crystal & case & functional & remark & k$_{ion}$ (Maxwellian electrons, k$_{BT}$ = 2 eV) [m³/s] & k$_{ion}$ (Maxwellian electrons, k$_{BT}$ = 3 eV) [m³/s] & k$_{ion}$ (Maxwellian electrons, k$_{BT}$ = 5 eV) [m³/s] & k$_{ion}$ (Maxwellian electrons, k$_{BT}$ = 10 eV) [m³/s] \\
\hline
gaseous FeH2 & name: iron dihydride & binary-encounter-Bethe (BEB) theory on G0W0 levels//ωB97X-D3(BJ) & not checked against measurements & 2e-16 & 1.5e-15 & 8.9e-15 & 4e-14 \\
gaseous SiF3I & name: trifluoroiodosilane & binary-encounter-Bethe (BEB) theory on G0W0 levels//ωB97X-D3(BJ) & not checked against measurements & 1.8e-16 & 1.6e-15 & 1.1e-14 & 6.4e-14 \\